Simulation summary

bare Rh(111), surface Rh atom (bonded to 9 Rh, and to C and Al of the adsorbate; 0.2 Å above the adsorbate-free surface's top heavy atom; one of 2 alike) beside intact adsorbed AlMe3, coverage 1.01 per nm²; r2SCAN+rVV10; shortest bond length Rh-Rh: 2.66 Å; longest bond length Rh-Rh: 2.81 Å; bond length Rh-C (to the adsorbate): 2.15 Å; bond length Rh-Al (to the adsorbate): 2.47 Å